Within HSE06 hybrid DFT, Sr2Li2HfSe5 in C2/m is found to have a mean distance from Sr to its 7 nearest neighbours of 3.184 Å.
Within HSE06 hybrid DFT, SrTiF5 in C2/c is found to have a mean distance from Sr to its 7 nearest neighbours of 2.479 Å.
Within DFT (PBEsol), SrScTe3 in C2/m, no. 12 is found to have a mean distance from Sr to its 7 nearest neighbours of 3.461 Å.